Simulation summary

CuCrSe2 [R3m]; r²SCAN; rms displacement along one axis at 0 K (Cu) 0.054 Å; rms displacement along one axis at 0 K (Cr) 0.043 Å; rms displacement along one axis at 0 K (Se) 0.040 Å
CsHoZnSe3 [Cmcm, No. 63]; r²SCAN+rVV10; rms displacement along one axis at 0 K (Cs) 0.049 Å; rms displacement along one axis at 0 K (Ho) 0.036 Å; rms displacement along one axis at 0 K (Zn) 0.049 Å; rms displacement along one axis at 0 K (Se) 0.043 Å
CaFe2Ti2(PO4)6 [R3, No. 146]; r²SCAN+U; rms displacement along one axis at 0 K (Ca) 0.060 Å; rms displacement along one axis at 0 K (Fe) 0.039 Å; rms displacement along one axis at 0 K (Ti) 0.039 Å; rms displacement along one axis at 0 K (P) 0.040 Å; rms displacement along one axis at 0 K (O) 0.060 Å
LiPdIn2 [Fm-3m, No. 225]; r²SCAN; rms displacement along one axis at 0 K (Li) 0.093 Å; rms displacement along one axis at 0 K (Pd) 0.045 Å; rms displacement along one axis at 0 K (In) 0.041 Å